Q: What does a mean-field microkinetic model on r2SCAN+rVV10//rev-vdW-DF2 (worse than guessing on published processes) give for thermal ALD of TiSi₂ on Si-terminated C54 TiSi₂(111) using Ti(CH₃)Cl₃ followed by SiH₂Cl₂ (doses: 10 Pa for 2 s then 100 Pa for 10 s, with 5 s purges) (remark: this model missed its lab check; the model has no sink for the precursor's carbon, so any that stays limits growth; saturation is unsure, as dense layers rebuild the surface; no growth of TiSi2, with solid C favoured; that may be false, as this functional puts deposition too far uphill)?
A: The net Si growth per cycle (300 °C) is 0.00 atoms/nm², the net Ti growth per cycle (300 °C) is 0.00 atoms/nm², the net Si growth per cycle (400 °C) is 0.00 atoms/nm² and the net Ti growth per cycle (400 °C) is 0.00 atoms/nm².

Task: estimate the LAK ΔSCF on r2SCAN geometries result for a Zn atom (neighbours O at 1.92, 1.94, 2.03 and 2.08 Å; nearest metal Ga at 3.07 Å) in amorphous gallium zinc oxide with an atomic Ga:Zn ratio of 5:1 (defect-free, melt-quenched sample 2) (remark: not checked against measurements; a learned potential made the glass).
Answer: core-level Zn 2p binding-energy shift (relative to its element's mean in the defect-free film) -0.13 eV

Q: What does r2SCAN on HSE06 geometries give for a pair made of tin replacing silicon and fluorine replacing oxygen in alpha-quartz silicon dioxide (space group No. 154) (charge 0, spin 1/2, about C1 symmetry, nucleus: O with 1 Si at 1.59 Å and 1 Sn at 1.97 Å, 1.97 Å from the atom with the most spin) (remark: in a test radical the isotropic part was over 25% off the all-electron value)?
A: The isotropic ¹⁷O hyperfine coupling a is -50.9 MHz and the axial ¹⁷O hyperfine coupling b (A∥ = a + 2b) is -17.0 MHz.

Q: What does scalar-relativistic CCSD(T) give for a neutral N atom interacting with a neutral Br atom in vacuum (zero of energy at infinitely separated atoms, lowest electronic state obtained) (remark: not checked against measurements; less sure, as one determinant describes the pair poorly)?
A: The interaction energy (0.3 Å apart) is 2067.8 eV and the interaction energy (0.35 Å apart) is 1414.1 eV.

Task: estimate the RPBE result for WC-type tantalum mononitride (remark: not checked against measurements).
Answer: ballistic conductance per area (across the (0001) plane) 0.0278 ×10¹⁵ S/m², ballistic conductance per area (across the (10-10) plane) 0.0405 ×10¹⁵ S/m², ballistic conductance per area (across the (11-20) plane) 0.0406 ×10¹⁵ S/m², ballistic conductance per area (across the (10-11) plane) 0.0360 ×10¹⁵ S/m² and ballistic conductance per area (mean over all planes) 0.0368 ×10¹⁵ S/m²

Q: What does r2SCAN+rVV10 give for anatase TiO2 with 2 N for O and 1 O vacancy in 8 formula units (lowest arrangement found, stress-free, space group C2/m, the ideal anatase cell's axes a ≤ b) (remark: this method missed its lab check)?
A: The soft-mode frequency along a is 288 cm-1, the soft-mode frequency along b is 53 cm-1, the soft-mode frequency along c is 341 cm-1, the soft-mode share of the ionic permittivity along a is 0.46, the soft-mode share of the ionic permittivity along b is 0.21 and the soft-mode share of the ionic permittivity along c is 0.37.

Task: estimate the DFT-PBEsol result for coherently strained Ti on Ag(111) (remark: the same calculation in r2SCAN+rVV10 missed its lab check on wetting).
Answer: energy per atom to add monolayer 1 from the unstrained bulk metal (negative if it wets) 0.69 eV, energy per atom to add monolayer 2 from the unstrained bulk metal -0.20 eV, energy per atom to add monolayer 3 from the unstrained bulk metal 0.07 eV, change in surface energy from the first monolayer, against the bulk metal 1.55 J/m², binding energy per atom of the first monolayer against free atoms (positive if bound) 5.13 eV and energy per atom to bury the first monolayer under the substrate's top layer -0.58 eV

Task: estimate the DFT-HSE06 result for zinc replacing aluminum in sapphire (aluminium oxide) (μ_i = μ_i(pure element) for every species) (remark: a lower state may be missing; not checked against measurements).
Answer: formation energy with Fermi level in mid gap 3.96 eV, most stable charge with Fermi level in mid gap -1 e, formation energy with Fermi level at valence band top (charge +1) 6.40 eV, formation energy with Fermi level at valence band top (charge 0) 7.00 eV and formation energy with Fermi level at valence band top (charge -1) 8.01 eV

Q: What does DFT (LDA) give for perovskite SrTiO3 with 4 Ca for Sr in 8 formula units (one quasi-random cell, (110) film at 0% biaxial strain, space group Pm, pseudocubic axes a ≤ b) (remark: not checked against measurements; the perovskite cell's tilts and polarity may come from its cation order; for one orientation of the dopants; omits the quantum motion that keeps real SrTiO3 non-polar; includes local shifts around the defects)?
A: The mean polar displacement of Ti along a is 0.003 Å, the mean polar displacement of Ti along b is 0.133 Å and the mean polar displacement of Ti along c is 0.000 Å.

Q: What does transition-state theory on HSE06-D3(BJ)//r2SCAN+rVV10 give for the reaction N-H* + MoO2Br2 → N-MoO2Br* + HBr at a full inhibitor layer of acetylacetone (enol) (bound by Hacac + NH2* → C5H7O2* + NH3; 3.4 per nm²), less one molecule per cell, on amorphous Si₃N₄ with 4.3×10¹⁴ cm⁻² NH₂ and 4.3×10¹⁴ cm⁻² NH (1.16 nm² supercell, gas pressure 10 Pa) (remark: not checked against measurements; from a constrained structure, not a true saddle; its edge-sharing tetrahedra may be unusually reactive; one patch of a glass that a learned potential made; the products lie above the transition state; the slab has a lower form; with estimated vibrations)?
A: The Arrhenius activation energy of the reaction from the adsorbed state (400 °C) is 0.98 eV, the log10 of the rate constant of the reaction from the adsorbed state in s⁻¹ (400 °C) is 5.9 and the log10 of the reaction probability per collision (400 °C) is -4.7.

Task: estimate the RPBE//rev-vdW-DF2 result for CH₂CH* + O* → C₂H₂* + OH* on Rh(211).
Answer: activation barrier from the separately adsorbed reactants 1.55 eV

Task: estimate the unimolecular rate theory on r2SCAN-D4//PBE0-D3(BJ) result for gaseous SiH4 (10 Pa in 100 Pa of N2) (remark: the same calculation in ωB97M-V missed its lab check on main-group rates).
Answer: log10 of the total one-step unimolecular decomposition rate in s⁻¹ (100 °C) -22.5, log10 of the total one-step unimolecular decomposition rate in s⁻¹ (200 °C) -15.2, log10 of the total one-step unimolecular decomposition rate in s⁻¹ (300 °C) -10.5, log10 of the total one-step unimolecular decomposition rate in s⁻¹ (400 °C) -7.2 and temperature at which the total one-step unimolecular decomposition rate reaches 0.01 s⁻¹ 665 °C

Q: What does RPBE at r2SCAN's lattice give for F on N's site next to F on N's site in wurtzite GaN (space group P63mc) (charge +2, C1 symmetry, local vibrational mode: the highest of 2, in a phonon gap) (remark: its lab check passed, but had no case like this)?
A: The harmonic wavenumber is 380 cm-1.

Q: What does DFT-r2SCAN give for an O atom (bonded to 1 In, 1 Ga and 1 Zn; 3.55 Å from the defect) at interstitial H (charge -1; as H on metal; nearest metals Zn at 1.6 Å, Zn at 1.8 Å, Ga at 3.0 Å, Zn at 3.4 Å and Zn at 3.4 Å) in amorphous InGaZnO4 (cooled at 3 K/ps) (remark: not checked against measurements; a learned potential made the glass; usually not the lowest form at this charge; includes a lasting rearrangement of the glass; without the cell's charged background, about 0.2 eV higher per unit of positive charge; with the core hole its sign may differ)?
A: The initial-state O 1s binding-energy shift (relative to its element's mean in the defect-free film) is 0.16 eV and the initial-state O 1s binding-energy shift (relative to the same atom without the defect) is -0.11 eV.

Task: estimate the PBEsol + Boltzmann transport with a constant mean free path result for Ni3P (space group I-4) (r2SCAN structure) (remark: the same calculation in r2SCAN missed its lab check; so anisotropic that a polycrystal's value can lie far from the mean).
Answer: apparent carrier density from the size of the mean Hall coefficient at 295 K 4.76 ×10²² cm⁻³ and Hall mobility at 295 K per nm of mean free path 0.774 cm²/(V s)

Q: What does PBEsol on r2SCAN geometries give for vacancy-mediated migration of cobalt in RuTi (space group No. 221) (Ti-site substitutional–vacancy pair, vacancy also on the Ti site) (remark: not checked against measurements)?
A: The solute-vacancy binding energy (positive if they attract) is -0.19 eV.